Computed values

[PBE+D3(BJ)] AlIn2GaN2As2 in P2 (remark: doubtful: it includes the strain energy of another functional's geometry): In3GaN2As2–Al3GaN2As2 mixing energy (Cmm2 endmembers as reference) = 2.558 meV per atom
[r2SCAN] N2TiZr in P4/mmm, neutral titanium vacancy (VTi), 32-atom cell, from the pure elements: formation energy E_f = 2.47 eV
[HSEsol] TiWN2 in Pmm2, neutral W vacancy, 32-atom cell: calculated energy gap between occupied and unoccupied states = 0.000 eV
[PBEsol] BLi3N2 in I4_1/amd, carbon at the nitrogen position (CN), 1 in 8 (remark: doubtful): M_tot per cell = 1 μ_B
[PBE] fluorite-type Al2Cu(110) surface, 6.1 Å film: calculated electronic band gap = 0.00 eV [observed: bulk Al2Cu (Al2Cu type, I4/mcm): band gap = 0 eV (a metal, no gap)]
[r2SCAN+D3(BJ)] skippenite (Bi2Se2Te) in R-3m, sheet, 2 layers: EA = 4.73 eV
[LDA] akimotoite (MgSiO3) in R-3, (10-11) surface, 11.7 Å film: γ_surf = 2.05 J m⁻²
[PBE] AuBi3Cu2 in P-3m1: electronic density of states near the Fermi level (within about 0.4 eV) = 0.462 states/eV per atom
[PBE] Ge4Si in P-1: calculated energy gap between occupied and unoccupied states = 0.180 eV
[PBE] MoPt2Si3 in Pmc2_1, arsenic at the silicon position (AsSi) (next to 1 Mo, 5 Pt and 2 Si), 1 in 12 (remark: doubtful: it includes the strain energy of another functional's geometry): ΔE_sub = 1.05 eV
[PBEsol] BaGaLiP2(100) surface in I-4m2, 7.9 Å film: avg. NN distance r_NN = 2.490 Å, slab thickness d between the centres of the outermost atoms = 9.576 Å, min. internuclear distance = 2.278 Å
[PBE+D3] O8PbSn3(100) surface in Cmmm, 6.8 Å film: ionization potential = 7.52 eV
[r2SCAN+D3(BJ)-ATM] layered LiNbO2, nitrogen at the oxygen position (NO), 1 in 16: calculated width of the largest electronic gap close to E_F = 1.403 eV, calculated energy gap between occupied and unoccupied states = 0.000 eV
[r2SCAN] TiH in Fm-3m, neutral H interstitial, 54-atom cell: greatest distance moved by any host atom = 0.161 Å
[PBEsol] CaZn2Sb2 in P-3m1, Si substituting for Sb, 1 in 12: a = 4.375 Å, unit-cell edge length c = 7.337 Å, average distance from the dopant site to its 4 nearest neighbors = 2.449 Å, change in cell volume per atom = -2.044 %
[r2SCAN] tetragonal HfO2(100) surface, 8.8 Å film: γ_surf = 1.75 J m⁻²
[PBEsol] ZnSiSb2 in R3m, (11-20) surface, 8.6 Å film: ionization potential = 4.52 eV
[LDA] ClCs3O(010) surface in Pnma, 9.0 Å film (remark: doubtful: it includes the strain energy of another functional's geometry): γ_surf = 0.29 J m⁻²
[LDA] AsIn2N in P3m1, cadmium at the indium position (CdIn) (4-fold site), 25% Cd: electronic density of states near the Fermi level (within about 0.4 eV) = 0.247 states/eV per atom
[PBEsol] BiInO3 in R32, neutral indium vacancy (VIn), 30-atom cell (remark: doubtful): M_tot per cell = 0.125 μ_B, maximum local spin moment = 0.021 μ_B
[LDA] SSeSn2 in P4/mmm: average volume per atom = 24.2 Å³ per atom
[PBE+D3(BJ)] GaInSe2 in R3m, freestanding sheet, 2 layers (remark: doubtful): EA = 4.73 eV
[PBEsol] CuSrZn4 in Cmmm: mean separation ⟨d⟩ between zinc and its 6 closest neighbors = 2.616 Å
[PBEsol] HgLa in P4/mmm, gallium at the mercury position (GaHg), under +3% of biaxial strain in the (001) plane, 1 in 16: a = 3.957 Å, unit-cell edge length c = 3.650 Å, average distance from the dopant site to its 14 nearest neighbors = 3.529 Å, change in cell volume per atom = -0.453 %